First-principles data

We ran DFT (r2SCAN) on Cu impurity at the hcp Ru (101̄2)[12̄10] symmetric tilt GB (substituting for Ru, 1.46 solute atoms per nm²) and found that its min. Cu-Ru interatomic distance, d_min is 2.52 Å, its Bader charge qB of the Cu impurity is 0.03 e and its dilation normal to the GB plane relative to the clean GB is -0.04 Å.